Simulation summary

3-layer stack of BN in Ab Ca Ab stacking, planes listed from the bottom, A/B/C for anions, doped via symmetric top and back gates, Fermi-Dirac smearing of 300 K, atomic coordinates frozen
functional: LDA
remark: not checked against measurements
p_1/p_tot (layers numbered from the bottom) at hole doping p_tot = 0.3×10¹³ cm⁻²: 0.13
p_2/p_tot (layers numbered from the bottom) at hole doping p_tot = 0.3×10¹³ cm⁻²: 0.75
p_3/p_tot (layers numbered from the bottom) at hole doping p_tot = 0.3×10¹³ cm⁻²: 0.13

a 3-layer stack of MoS2 in AbA CaC AbA stacking, sites lettered from the bottom, anions in capitals, doped by two symmetric gates, carriers at 300 K, atoms held fixed
functional: r2SCAN+rVV10
remark: not checked against measurements
p_1/p_tot (layers numbered from the bottom) at hole doping p_tot = 0.3×10¹³ cm⁻²: 0.23
p_2/p_tot (layers numbered from the bottom) at hole doping p_tot = 0.3×10¹³ cm⁻²: 0.55
p_3/p_tot (layers numbered from the bottom) at hole doping p_tot = 0.3×10¹³ cm⁻²: 0.23
fraction of carriers in layer 1 from the bottom at an electron density of 0.3×10¹³ cm⁻²: 0.18
fraction of carriers in layer 2 from the bottom at an electron density of 0.3×10¹³ cm⁻²: 0.64
fraction of carriers in layer 3 from the bottom at an electron density of 0.3×10¹³ cm⁻²: 0.18